Calculated properties

CsK<sub>2</sub>YNb<sub>2</sub>O<sub>8</sub> (P-3m1) | DFT-LDA (remark: doubtful: it includes the strain energy of another functional's geometry) | alloy formation enthalpy from the P-3m1 parent compounds K<sub>3</sub>YNb<sub>2</sub>O<sub>8</sub> and Cs<sub>3</sub>YNb<sub>2</sub>O<sub>8</sub> -13.94 meV per atom
CsGeSe<sub>3</sub> (P-1), in the CsSnSe<sub>3</sub> lattice | r2SCAN meta-GGA | static dielectric constant ε<sub>0</sub> 8.7
Au<sub>3</sub>Sn<sub>6</sub>Bi<sub>2</sub>Sb (C2/m) | PET-OMat-S (machine-learned potential) | enthalpy of formation -0.08 eV/atom
ZrTaAg (P4/nmm) | HISS+SOC | theoretical bandgap 0.00 eV